Zn$_{4}$Hg$_{2}$S$_{3}$Te$_{3}$ in P3m1 by r2SCAN => theoretical density 6.062 g cm⁻³, average nearest-neighbour interatomic distance 2.496 Å, a-axis length 4.176 Å, lattice parameter c 20.71 Å, average distance from the Hg site to its 4 nearest neighbors 2.671 Å
ScCaPO in Pmma by HSE06 => theoretical density 2.785 g cm⁻³, average nearest-neighbour interatomic distance 2.275 Å, a-axis length 6.046 Å, unit cell dimension b 3.986 Å, lattice parameter c 6.531 Å, average bond length from Ca to its 2 closest atoms 2.207 Å